Simulation summary

* ZrSi (zirconium monosilicide) (Cmmm, no. 65): MS2 density of states within about 0.2 eV of the Fermi energy 0.427 states/eV per atom, mean Fermi velocity ⟨v_F⟩ 4.608 10⁵ m/s